HSE06 gives Cd3Zn2TeSe4 in C2 a calculated band gap Eg of 1.69 eV. r²SCAN gives Mg2Zn in Cmcm a formation energy of the most stable exchange antisite pair of 0.13 eV.